DFT results

We ran PBEsol ΔSCF on r2SCAN+rVV10 geometries on a surface Zr atom (bonded to 6 O, and to O of the adsorbate; 1.6 Å below the adsorbate-free surface's top heavy atom; one of 2 alike) beside intact adsorbed acetylacetone (enol) on hydroxyl-covered monoclinic ZrO2(-111) with a bridging OH density of 4.5 × 10¹⁴ cm⁻² (coverage 0.75 per nm²) (remark: its lab check passed, but had no case like this; its calibration, in a metal, may not carry over; at best metastable, as a reacted form is lower; a bond of the surface opens; less sure for a transition metal in a compound) and found that its Zr 3d5/2 core ionization energy (relative to the vacuum level of the surface with no adsorbate, calibrated using one experimental peak) is 185.57 eV.